HSE06 hybrid DFT gives the Si–Zr complex (SiLa–ZrLa) in hexagonal lanthanum(III) oxide (Q = +1, S = 1/2, point group ~Cs) (remark: this charge is never the stable one) a net spin on all the La atoms of 0.14 electrons, a net spin on all the O atoms of 0.33 electrons, a net spin on all the Si atoms of 0.01 electrons and a net spin on all the Zr atoms of 0.53 electrons.